First-principles data

Hf$_{2}$TiSiGe (Cm) was studied in rev-vdW-DF2 (remark: doubtful: it includes the strain energy of another functional's geometry), where its ΔH$_{mix}$ relative to Hf$_{2}$TiSi$_{2}$ (C2/m) and Hf$_{2}$TiGe$_{2}$ (C2/m) equals 3.911 meV/atom.